Simulation summary

1. AuGa2Se4 (space group P-42m): HSE12s DOS near EF (about ±0.4 eV) 0.391 states/eV per atom